compound, space group, system, functional, remark, result
BrCl3Cs2Yb, Cmme, -, mTASK, doubtful, hole effective mass (harmonic mean over directions) 1.570 m_e
SnC, P63mc, +0.8% uniaxial strain along [11-20], DFT (r2SCAN), -, hole effective mass (harmonic mean over directions) 0.235 m_e; strain energy per atom 0.731 meV per atom; uniaxial stress σ (positive in tension) 1.911 GPa